r²SCAN gives yttrium ruthenium silicide (Y2Ru2Si) (Immm) a bulk modulus of 116 GPa.
the study of doping limits (r2SCAN, against HSE06's band edges) predicts that Na3Mg2SbS6 (C2/m) has a n-type doping limit below the conduction-band bottom of -0.107 eV and a p-type doping limit above the valence-band top of 0.51 eV.